Calculated properties

gas-phase dissociative ionization e⁻ + MnCp(CO)(PF3) → MnCp(PF3) + CO⁺ + 2 e⁻ | PBE0-D3(BJ)//ωB97X-D3(BJ) (remark: not checked against measurements; a ground state's spin is unsure) | thermochemical threshold energy at 0 K 15.20 eV
the gas-phase dissociative ionization e⁻ + HfMe(NMe2)2 → HfMe(NMe2) + NMe2⁺ (rearranged) + 2 e⁻ | ωB97M-V//ωB97X-D3(BJ) (remark: not checked against measurements; the spin-orbit correction may lower a closed shell slightly too much) | thermochemical threshold energy at 0 K 9.54 eV
gas-phase dissociative ionization e⁻ + Cr(CO)4(NCMe) → Cr(CO)3(NCMe) + CO⁺ + 2 e⁻, NCMe: acetonitrile | B2GP-PLYP-D3(BJ)//ωB97X-D3(BJ) (remark: not checked against measurements) | thermochemical threshold energy at 0 K 15.70 eV
the gas-phase dissociative electron attachment e⁻ + MoCl5(thf) → MoCl4(thf) + Cl⁻, thf: tetrahydrofuran | PBE0-D3(BJ)//ωB97X-D3(BJ) (remark: not checked against measurements) | thermochemical threshold energy at 0 K -1.69 eV
the gas-phase dissociative electron attachment e⁻ + Ti(tBu)(OMe)3 → Ti(tBu)(OMe)2 + OCH3⁻ | r2SCAN-D4//ωB97X-D3(BJ) (remark: not checked against measurements) | thermochemical threshold energy at 0 K 3.09 eV
gas-phase loss of neutral pyridine from WOCl4(py) on electron-impact ionization, giving WOCl4⁺ and 2 outgoing electrons, py: pyridine | ωB97M-V//ωB97X-D3(BJ) (remark: not checked against measurements) | thermochemical threshold energy at 0 K 11.44 eV
the gas-phase dissociative electron attachment e⁻ + TeCl(NHtBu) → Te(NHtBu)⁻ + Cl | ωB97M-V//ωB97X-D3(BJ) (remark: not checked against measurements) | thermochemical threshold energy at 0 K 1.19 eV
gas-phase dissociative electron attachment e⁻ + V(NtBu)H3 → V(NtBu)H2⁻ + H | ωB97M-V//ωB97X-D3(BJ) (remark: not checked against measurements; unsure, as CCSD(T) disagrees) | thermochemical threshold energy at 0 K 0.54 eV
gas-phase dissociative ionization e⁻ + Ga(NMe2)2 → Ga(NMe2) + NMe2⁺ (rearranged) + 2 e⁻ | CCSD(T)//ωB97X-D3(BJ) (remark: not checked against measurements) | thermochemical threshold energy at 0 K 6.83 eV
gas-phase dissociative electron attachment e⁻ + SiBr(OMe)3 → SiBr(OMe)2 + OCH3⁻ | CCSD(T)//ωB97X-D3(BJ) (remark: not checked against measurements) | thermochemical threshold energy at 0 K 3.75 eV
gas-phase ion-pair formation e⁻ + AsMe2(OSiMe3) → AsMe(OSiMe3)⁺ + CH3⁻ + e⁻ | PBE0-D3(BJ)//ωB97X-D3(BJ) (remark: not checked against measurements) | thermochemical threshold energy at 0 K 9.85 eV
gas-phase dissociative ionization e⁻ + La(NMe2)2(OH) → La(NMe2)(OH) + NMe2⁺ (rearranged) + 2 e⁻ | B2GP-PLYP-D3(BJ)//ωB97X-D3(BJ) (remark: not checked against measurements) | thermochemical threshold energy at 0 K 9.11 eV